DFT results

compound  system  functional  remark  log10 of the reverse rate constant in s⁻¹ at 300 °C, per site at unit coverages
dissociation of adsorbed Si₂H₆ into 2 adsorbed SiH₃ on the Si-terminated Mo₃Si(110) surface precovered with 7.4 Br per nm²  surface cell area 1.35 nm²  harmonic transition-state theory on RPBE//rev-vdW-DF2  the layer rearranges into a higher form than its reference, and a lower one may exist; an adsorbed state may be short-lived; the saddle has no imaginary mode on a rigid slab; the saddle is mainly another motion than the bond's breaking  -9.6
loss of one H atom from adsorbed H₂O₂ to the Rh(111) surface, leaving OOH* and H*, at a PF₃ precoverage of 3.0 per nm²  surface cell area 1.01 nm²  harmonic transition-state theory on r2SCAN+rVV10//rev-vdW-DF2  the same calculation in rev-vdW-DF2 missed its lab check on clean surfaces' barriers; an adsorbed state may be short-lived; only an estimate, as no saddle converged; the slab's lower magnetic state isn't used; further bonds break past the saddle  6.3
reaction Ru(cymene)(chd)* + O* → Ru(cyclo[C(C(CH3)2)CHCHC(CH3)CHCH])(chd)* + OH* on Ru(10-11)  chd: 1,3-cyclohexadiene, cymene: p-cymene  harmonic transition-state theory on optB88-vdW//rev-vdW-DF2  the same calculation in rev-vdW-DF2 missed its lab check on barriers; an adsorbate's ring lies on the surface, and has nearly left its metal  -24.0
surface step NH₃* + F* → NH₂* + HF* on an Ir(211) slab carrying 12.8 preadsorbed F atoms per nm²  surface cell area 1.09 nm²  harmonic transition-state theory on RPBE//rev-vdW-DF2  the layer rearranges into a higher form than its reference, and a lower one may exist; an adsorbed state may be short-lived  10.7
reaction Ti(cyclo[CCHCHCHCH])Cl3* → TiCl3* + cyclo[CCHCHCHCH]* on Si-terminated C49-TiSi2(021) (axes a < c < b)  -  harmonic transition-state theory on rev-vdW-DF2  this method missed its lab check on barriers; the surface itself rearranges; the saddle has no imaginary mode on a rigid slab; a much lower path may exist; DFT didn't follow the whole path  3.4
elementary step SiI₃OCH(CH₂N(CH₃)₂)(CH₃)* → SiI₃* + dmap* on Ni/Si-terminated NiSi(010), axis setting b < a < c  dmap: 1-dimethylamino-2-propoxide  harmonic transition-state theory on rev-vdW-DF2  this method missed its lab check on barriers; an adsorbate has partly split; the path may rise further; it probably has a faster way to split; only an estimate, as no saddle converged  -3.2